Computed values

According to r2SCAN+D3(BJ), the (11-20) surface of ScInAl2N4 [P3m1] (5.0 Å film) has an EA of 3.36 eV.
According to DFT (PBE), δ-hafnium(III) nitride(001) (11.3 Å film) has a surface formation energy of 1.48 J m-2.
According to PW91, InScZnO4(11-20) [R3m, rhombohedral] (8.5 Å film) has an ionization energy of 5.30 eV.
According to optB88-vdW, the (010) surface of CrTiHfN3 [Imm2] (6.5 Å film) (remark: doubtful: it includes the strain energy of another functional's geometry) has a surface formation energy of 1.56 J m-2.
At the DFT (PBE) level, Al2PAs(11-20) [R3m, rhombohedral] (6.0 Å film) shows a surface formation energy of 0.84 J m-2.
At the DFT (PBEsol) level, O substituting for P in Y2PCl3 [P4/mmm] (1 in 4) shows a DOS near EF (about ±0.4 eV) of 0.133 states/eV per atom.
At the rev-vdW-DF2 level, Pt3Te2 [I4/mmm, tetragonal] shows a computed band gap of 0.00 eV.
At the DFT (PBEsol) level, a (111) film of cobalt disilicide (about 9 Å thick, with Ti for the outermost Si) shows a work function of 2.88 eV.